Simulation summary

| Formula | System | Method | Shortest N–Ru bond length between adsorbate and surface [Å] | N–N bond length in the adsorbate [Å] |
|---|---|---|---|---|
| N₂ adsorbed on the (0001) surface of ruthenium precovered with 0.6 p-cymene per nm² | 1.59 nm² cell, cymene: p-cymene | rev-vdW-DF2 | 1.96 | 1.12 |